DFT results

Compound  Space group  System  Theory  Result
shimazakiite-4O (Ca2B2O5)  -  (100) surface, outermost layer CaO2 (out of Ca2BO4), subsurface B, a half-occupied layer of O, BO (out of Ca2BO4), Ca2O3 (out of Ca2BO4), B, a half-occupied layer of O, CaBO2 (out of Ca2BO4) and Ca2BO4, from the bulk band edges  DFT-HSE06  conduction band minimum below the vacuum level 0.1 eV
monoclinic Ca6As3P  P2_1/c  (10-1) surface, outermost layer 2 Ca, subsurface Ca, from the bulk band edges  DFT-HSE06  ionization potential (IP) 3.7 eV
rhombohedral GeSbTe3  R-3  (10-14) surface, outermost layer Te, subsurface Ge  r²SCAN+rVV10  E_vac − EF 5.2 eV
Hf4C3O  Cmmm  (010) surface, ending in Hf2CO over Hf2C2  DFT-r2SCAN  E_vac − EF 2.3 eV